formula, symmetry, functional, remark, volume [Å³ per atom]
intermetallic NbMn4Co, F-43m, r2SCAN, doubtful, 13.0